Task: estimate the ωB97M(2) with measured sublimation enthalpies and rev-vdW-DF2's formation energy of the solid result for the reaction 2 [AlH(CH3)2]2(g) + 1/3 [CuI]3(g) → CuAl(s) + 2 Al(CH3)3(g) + Al(CH3)2I(g) + 2 H2(g) (remark: the same calculation in ωB97M-V missed its lab check).
Answer: reaction enthalpy ΔH at T = 298 K 0.26 eV

Task: estimate the G0W0@ωB97X-D3(BJ)//ωB97X-D3(BJ) result for gaseous AlH(NCO) (name: hydrido(isocyanato)aluminium) (remark: not checked against measurements).
Answer: EB of occupied level 1 (numbered from the HOMO, degenerate levels grouped) 8.5 eV, EB of occupied level 2 (numbered from the HOMO, degenerate levels grouped) 11.4 eV, EB of occupied level 3 (numbered from the HOMO, degenerate levels grouped) 11.7 eV, EB of occupied level 4 (numbered from the HOMO, degenerate levels grouped) 12.6 eV, EB of occupied level 5 (numbered from the HOMO, degenerate levels grouped) 13.3 eV and EB of occupied level 6 (numbered from the HOMO, degenerate levels grouped) 15.9 eV